Calculated properties

MACE-MPA-0 (machine-learned potential) run on Au2PdSn2Sb (space group No. 115) finished: formation energy per atom = -0.09 eV atom⁻¹